DFT results

formula & theory & MLFF Reuss bound on the bulk modulus at room temperature [GPa] \\
\hline
skutterudite BaPt4Ge12 & a learned potential, Reuss's bound at 300 K, on a structure that the potential relaxed and DFT didn't & 110.4 \\